Computed values

formula, system, method, remark, quadrupole coupling C_Q of ¹⁷O [MHz]
non-crystalline InGaZnO4, "O atom (bonded to 2 In and 1 Zn at 1.88 to 2.09 Å), melt-quench model no. 2, without defects", HSE06 on r2SCAN geometries, such values missed their lab check; a learned potential made the glass, 5.60